{"compound": "a free-standing (011) film of 8 cation layers cut from polar orthorhombic (Pca21) HfO2", "system": "polar axis c, with 1 H2O taken up on each face and 1 × (H⁺ taken off on the positive face and H⁺ added on the negative face) per 37 Å² cell", "method": "one-shot HSE06 on r2SCAN+rVV10 orbitals and geometries", "remark": "not checked against measurements; sensitive to the arrangement of H; the k-mesh can miss a band edge", "ionisation energy (polarization's positive face) [eV]": 7.71, "ionisation energy (polarization's negative face) [eV]": 7.37, "electron affinity (polarization's positive face) [eV]": 2.15, "electron affinity (polarization's negative face) [eV]": 1.81, "calculated band gap (counting any surface states) [eV]": 5.6}
{"compound": "a free-standing (011) film of 8 cation layers cut from polar orthorhombic (Pca21) Hf0.5Zr0.5O2", "system": "polar axis c, Hf and Zr in alternate planes, 1×2 cell, with 1 × (O²⁻ added on the positive face and O²⁻ taken off on the negative face) per 75 Å² cell", "method": "one-shot HSE06 on r2SCAN+rVV10 orbitals and geometries", "remark": "not checked against measurements; the k-mesh can miss a band edge", "ionisation energy (polarization's positive face) [eV]": 6.39, "ionisation energy (polarization's negative face) [eV]": 6.56, "electron affinity (polarization's positive face) [eV]": 1.90, "electron affinity (polarization's negative face) [eV]": 2.07, "calculated band gap (counting any surface states) [eV]": 4.5}
{"compound": "slab model of the orthorhombic Pca21 ZrO2 (001) surface (free-standing, 2 cation layers)", "system": "polar axis c, with 2 H2O taken up on each face per 27 Å² cell, faces named by its polarization as cut", "method": "one-shot HSE06 on r2SCAN+rVV10 orbitals and geometries", "remark": "not checked against measurements; the film left that phase as it relaxed, and what it became depends on the search; sensitive to the arrangement of H; the k-mesh can miss a band edge", "ionisation energy (polarization's positive face) [eV]": 6.03, "ionisation energy (polarization's negative face) [eV]": 6.03, "electron affinity (polarization's positive face) [eV]": 0.67, "electron affinity (polarization's negative face) [eV]": 0.67, "calculated band gap (counting any surface states) [eV]": 5.4}